Computed values

We ran HSE06 ΔSCF on r²SCAN+rVV10 geometries on a C atom (in C9H27N3Sn; bonded to 3 H and C; one of 2 alike) of reacted Sn(iPr)(NMe2)3 (turned into C9H27N3Sn (with H2 from the slab, on O)) on α-cristobalite SiO2(101) surface with 4.9 single silanol groups per nm² (coverage 0.61 per nm²) (remark: its lab check passed, but had no case like this; other products may be lower) and found that its C 1s binding energy (referenced to the vacuum level of the adsorbate-free surface, calibrated to one measured line) is 290.46 eV.